First-principles data

Crystal  Symmetry  Method  Result
Ba1 Br2 O4  Ccce  MACE-MPA-0+D3(BJ) (machine-learned potential)  formation energy per atom -1.1 eV/atom
Be1 Cd2 S4 Zn1  R3m  PET-OMAD-S+D3(BJ) (machine-learned potential)  min. optical phonon freq. at Γ (imag. as negative) 30.94 1/cm